Simulation summary

Pb7S5Se2 (space group No. 2), (010) slab, 8.5 Å film / HISS / calculated direct band gap 1.214 eV